DFT results

compound  case  theory  remark  result
an antiparallel bilayer of MgCl2 on PtS2 in AbC AcB stacking  sites lettered from the bottom, anions in capitals, strained to a common lattice  r2SCAN+rVV10  not checked against measurements  vdW gap d_vdW (atomic plane to atomic plane) 3.112 angstrom; Δφ (electrostatic potential in vacuum, above minus below) 180.4 mV; in-plane rigid-layer mode frequency 19.1 cm^-1; rigid-layer breathing mode frequency 35.3 cm^-1; interlayer electron transfer (bottom to top) -4.84 ×10¹² cm⁻²
bilayer of SnSSe (S-Sn-Se from the bottom) in AbC AbC stacking  anion positions in capital letters, lowest atomic plane first  r2SCAN+rVV10  -  vdW gap d_vdW (atomic plane to atomic plane) 3.085 angstrom; in-plane rigid-layer mode frequency 17.4 cm^-1; rigid-layer breathing mode frequency 28.1 cm^-1
PtSSe/HfS2 van der Waals bilayer in AbC AbC stacking, upper PtSSe layer with S facing HfS2, Se facing vacuum and Pt in between  site letters run upward, cations lowercase and anions uppercase, layers constrained to equal in-plane lattice constants  optB86b-vdW  not checked against measurements; sensitive to the choice of valence shells  vdW gap d_vdW (atomic plane to atomic plane) 2.818 angstrom
AbC-AbC-stacked parallel MgCl2 bilayer  anion positions in capital letters, lowest atomic plane first  rev-vdW-DF2  not checked against measurements  vdW gap d_vdW (atomic plane to atomic plane) 3.087 angstrom; in-plane rigid-layer mode frequency 20.0 cm^-1; rigid-layer breathing mode frequency 42.7 cm^-1